Sr3V2O8 in R-3m (+2.4% uniaxial strain along [0001], other dimensions held) was studied in DFT (PBEsol), where its energy relative to the unstrained cell equals 4.571 meV/atom and its uniaxial stress, positive in tension equals 4.565 GPa.
Within DFT (PBE), eta-AuSn4 in Ccce (+0.8% biaxial strain in the (010) plane) (remark: doubtful) is found to have an energy relative to the unstrained cell of 0.483 meV/atom.